{"formula": "(110) Cs2MnBr6 surface", "sg": "Fm-3m, #225", "case": "11.2 Å film", "xc": "r2SCAN+rVV10", "remark": "doubtful: it includes the strain energy of another functional's geometry", "surface energy [J/m^2]": 0.19}
{"formula": "AgSbS2 (silver antimony sulfide)", "sg": "Pnma, #62", "case": "(100) surface, 9.3 Å film", "xc": "HSE", "surface energy [J/m^2]": 0.33}
{"formula": "(100) In3Sn surface", "sg": "I4/mmm, #139", "case": "9.4 Å film", "xc": "MACE-MPA-0 (machine-learned potential)", "surface energy [J/m^2]": 0.34}
{"formula": "(110) La2AlSi surface", "sg": "P2_1/m, #11", "case": "10.0 Å film", "xc": "PET-MAD-S 1.6 (machine-learned potential)", "surface energy [J/m^2]": 1.16}
{"formula": "Ce2Si7", "sg": "Cmmm", "case": "(110) surface, 5.7 Å film", "xc": "MACE-MPA-0 (machine-learned potential)", "surface energy [J/m^2]": 0.98}
{"formula": "(001) ScFe4Si2 surface", "sg": "P4_2/mnm, #136", "case": "3.7 Å film", "xc": "r²SCAN", "remark": "doubtful: it includes the strain energy of another functional's geometry", "surface energy [J/m^2]": 2.09}
{"formula": "(110) Rh2NiGa3 surface", "sg": "P4/mmm, #123", "case": "8.5 Å film", "xc": "HSE12+SOC", "remark": "doubtful: it includes the strain energy of another functional's geometry", "surface energy [J/m^2]": 1.32}
{"formula": "(110) Mg3ScNi4 surface", "sg": "P4/mmm, #123", "case": "4.4 Å film", "xc": "HSE", "remark": "doubtful: it includes the strain energy of another functional's geometry", "surface energy [J/m^2]": 1.24}
{"formula": "Sc3InGaN5", "sg": "Imm2", "case": "(010) surface, 4.5 Å film", "xc": "r2SCAN+rVV10", "surface energy [J/m^2]": 1.27}
{"formula": "ScAgTe2O8", "sg": "Cmmm", "case": "(010) surface, 7.1 Å film", "xc": "mBEEF", "remark": "doubtful: it includes the strain energy of another functional's geometry", "surface energy [J/m^2]": 0.21}
{"formula": "(100) NbPt2 surface", "sg": "Immm, #71", "case": "5.6 Å film", "xc": "GGA-PBEsol", "surface energy [J/m^2]": 2.59}
{"formula": "(101) SrY4In5 surface", "sg": "P4/mmm, #123", "case": "11.1 Å film", "xc": "HSE", "remark": "doubtful: it includes the strain energy of another functional's geometry", "surface energy [J/m^2]": 1.05}